Computed values

[r2SCAN] Sn6AgCo in R-3: ΔH_f = 0.2 eV/atom
[vdW-DF-C09] Ge6H22N2O6P2 in P21/c (remark: doubtful: it includes the strain energy of another functional's geometry): ΔH_f = -0.5 eV/atom
[RPA@r²SCAN] Ti2Ni3Rh3 in R-3m: ΔH_f = -0.5 eV/atom
[MS-PBEl] LaSiBi2 in P4/mmm: ΔH_f = -0.3 eV/atom
[r2SCAN] TiCoCu2Se4 in I-42m: ΔH_f = -0.6 eV/atom
[PBEsol] Co3Mn8Nb in P3m1: ΔH_f = 0.0 eV/atom
[HSE06] Sn6Se5Te in P-3m1 (remark: doubtful: it includes the strain energy of another functional's geometry): ΔH_f = -0.4 eV/atom
[HSE06] CoMn in P4/mmm (remark: doubtful): ΔH_f = -0.1 eV/atom
[PBEsol] Co3Mn in P63/mmc (remark: doubtful): ΔH_f = 0.0 eV/atom
[LDA] Pd4CaO8 in R-3m (remark: doubtful: it includes the strain energy of another functional's geometry): ΔH_f = -1.1 eV/atom
[r2SCAN] Sr2GaTe4 in P21/m: ΔH_f = -1.2 eV/atom
[PET-MAD-S 1.6 (machine-learned potential)] Al4NP2Sb in Pm: ΔH_f = -0.5 eV/atom
[r2SCAN] AlGa5Sb3As3 in P3m1: ΔH_f = -0.3 eV/atom
[HSE06] Ir3FeMn4 in I4/mmm (remark: doubtful: it includes the strain energy of another functional's geometry): ΔH_f = -0.1 eV/atom
[SevenNet-l3i5 (machine-learned potential)] Bi6SeTe8 in P3m1 (remark: doubtful: it includes the strain energy of another functional's geometry): ΔH_f = -0.3 eV/atom
[PBEsol] Zr2Y2Se7 in C2/m: ΔH_f = -1.4 eV/atom